crystal; system; method; remark; result
clean Ru(0001) surface; "reaction C4H7O* + H2O → butanal + OH* at a full inhibitor layer of butanal (bound by butanal → C4H7O* + ½ H2; 3.8 per nm²), 1.57 nm² surface unit cell, gas-phase pressure of 10 Pa"; transition-state theory on r²SCAN+rVV10; this method missed its lab check on layers' densities and losses; "lg(k_rev/s⁻¹), T = 250 °C 11.6; E_a,des of the gaseous product at 250 °C (Arrhenius) 0.83 eV; log10(A_des / s⁻¹) for the gaseous product at 250 °C 18.8; common logarithm of k_des in s⁻¹ for the volatile product at 250 °C 10.8; log10 of the reaction probability at 250 °C -4.9"
bare W(110); "reaction CH3S* → CH3* + S* at a full inhibitor layer of methanethiol (bound by MeSH → CH3S* + ½ H2; 8.1 per nm²), 1.48 nm² cell"; transition-state theory on rev-vdW-DF2//r²SCAN+rVV10; "r2SCAN+rVV10 missed its lab check on layers' densities and losses; a higher saddle may lie on the way; other bonds change too; the products may lie far above their lowest places"; lg(k_rev/s⁻¹), T = 250 °C 7.3
clean (100) surface of TiN; "reaction Mo(NtBu)2(NMe2)2 → Mo(NtBu)2(NMe2)* + NMe2* (Mo(NtBu)2(NMe2)2 = bis(tert-butylimido)bis(dimethylamido)molybdenum) at a full inhibitor layer of pyridine (bound by pyridine → C5H4N* + ½ H2; 4.5 per nm²), less one molecule per cell,, 1.78 nm² surface unit cell, gas-phase pressure of 10 Pa"; transition-state theory on rev-vdW-DF2//r²SCAN+rVV10; "not checked against measurements; a product has no bond to the surface, and might desorb; from a constrained structure, not a true saddle; with estimated vibrations"; lg(k_rev/s⁻¹), T = 250 °C 10.5
clean Mo(110) surface; "reaction C5H13O2Si* + H2O → C5H14O2Si + OH* at a full inhibitor layer of trimethoxy(propyl)silane (bound by Si(nPr)(OMe)3 → SiC5H13O2* + CH2O* + ½ H2; 2.0 per nm²), 1.54 nm² surface unit cell, gas-phase pressure of 10 Pa"; transition-state theory on r²SCAN+rVV10; "this method missed its lab check on layers' densities and losses; other bonds change too; the saddle may be that of another motion"; lg(k_rev/s⁻¹), T = 250 °C 6.5